Calculated properties

Task: estimate the PBE result for cubic CoPd$_3$ (Pm$\bar{3}$m, #221) (same cell size and shape as Pd$_3$Ir).
Answer: mean nearest-neighbour distance 2.768 Å and average distance from the Co site to its 12 nearest neighbors 2.768 Å

Q: What does PBE give for tetragonal RbBiZr$_2$O$_6$ (P4/mmm, #123) (same cell size and shape as KBiZr$_2$O$_6$)?
A: The mean nearest-neighbour distance is 2.239 Å and the average distance from the Rb site to its 12 nearest neighbors is 3.080 Å.

Task: estimate the PBE result for FeB-type titanium monosilicide (+1.2% [010]/[100] shear strain).
Answer: mean nearest-neighbour distance 2.485 Å, shortest bond length from Ti to its first coordination sphere 2.567 Å and longest center-to-vertex distance in the Ti coordination polyhedron 2.769 Å

Q: What does PBE give for rhombohedral AuInSTe (R3m, #160) (same cell size and shape as AuGaSTe)?
A: The mean nearest-neighbour distance is 2.531 Å and the mean first-shell distance ⟨R⟩ for the In site is 2.431 Å.

Q: What does PBEsol give for a nanosheet of CdSc$_2$Se$_4$?
A: The mean nearest-neighbour distance is 2.547 Å, the thickness t measured between outermost atomic centres is 9.805 Å, the unit-cell parameter a is 4.145 Å and the average distance from the Cd site to its 6 nearest neighbors is 2.797 Å.

Q: What does PBEsol give for PdAu (R-3m) (+1% biaxial strain in the (0001) plane, other dimensions held)?
A: The mean nearest-neighbour distance is 2.816 Å, the shortest bond length from Au to its first coordination sphere is 2.816 Å and the longest center-to-vertex distance in the Au coordination polyhedron is 2.846 Å.

Task: estimate the PBE result for a nanosheet of vanadium ditelluride (VTe$_2$) (uniaxially strained in-plane by +1.5%, normal to a shortest lattice vector).
Answer: mean nearest-neighbour distance 2.708 Å, thickness t measured between outermost atomic centres 3.447 Å, shortest bond length from Te to its first coordination sphere 2.708 Å, longest center-to-vertex distance in the Te coordination polyhedron 2.721 Å and resulting in-plane strain in the transverse direction -0.308 %

Task: estimate the PBEsol result for a nanosheet of SnHfS$_4$ (same cell size and shape as SnPtS$_4$).
Answer: mean nearest-neighbour distance 2.533 Å, thickness t measured between outermost atomic centres 2.964 Å and average distance from the Hf site to its 6 nearest neighbors 2.534 Å

Task: estimate the PBEsol result for ilmenite-type manganese metastannate (R$\bar{3}$, #148) (+2.25% [11$\bar{2}$0]/[0001] shear strain) (remark: not the ground state).
Answer: mean nearest-neighbour distance 2.062 Å, shortest bond length from O to its first coordination sphere 2.056 Å and longest center-to-vertex distance in the O coordination polyhedron 2.357 Å

Q: What does PBEsol give for trigonal ordered InP$_{0.5}$As$_{0.5}$ (P3m1, #156) (same cell size and shape as In$_2$PSb)?
A: The mean nearest-neighbour distance is 2.667 Å and the average distance from the As site to its 4 nearest neighbors is 2.712 Å.

Q: What does PBEsol give for monoclinic ordered PbGe$_{0.5}$Si$_{2.5}$ (Cm, #8) (same cell size and shape as Sn$_2$GeSi$_5$)?
A: The mean nearest-neighbour distance is 2.433 Å and the average distance from the Pb site to its 4 nearest neighbors is 2.655 Å.

Task: estimate the PBEsol result for monoclinic Cd$_6$ZnS$_7$ (Cm, #8) (+1.12% [100]/[010] shear strain).
Answer: mean nearest-neighbour distance 2.467 Å, shortest bond length from Cd to its first coordination sphere 2.513 Å and longest center-to-vertex distance in the Cd coordination polyhedron 2.533 Å

Q: What does PBE give for trigonal ordered Sn$_{0.5}$Si$_{0.125}$Ge$_{0.375}$ (P3m1, #156) (+1.2% [0001]/[11$\bar{2}$0] shear strain)?
A: The mean nearest-neighbour distance is 2.615 Å, the shortest bond length from Sn to its first coordination sphere is 2.649 Å and the longest center-to-vertex distance in the Sn coordination polyhedron is 2.862 Å.

Q: What does PBEsol give for rhombohedral CsGeCl3 (R3m) (on the lattice of CsGeBr3)?
A: The mean nearest-neighbour distance is 2.689 Å and the average distance from the Cl site to its 2 nearest neighbors is 2.743 Å.

Task: estimate the PBEsol result for tetragonal hafnium oxide (HfO$_2$) (P4$_2$/nmc, #137) (biaxially strained by -3% in the (001) plane, cell otherwise fixed).
Answer: mean nearest-neighbour distance 2.032 Å, shortest bond length from O to its first coordination sphere 2.032 Å and longest center-to-vertex distance in the O coordination polyhedron 2.032 Å

Task: estimate the PBEsol result for monoclinic Pt$_4$TiSi$_3$ (Pm, #6) (biaxially strained by -2.4% in the (010) plane, cell otherwise fixed).
Answer: mean nearest-neighbour distance 2.396 Å, shortest bond length from Pt to its first coordination sphere 2.348 Å and longest center-to-vertex distance in the Pt coordination polyhedron 2.904 Å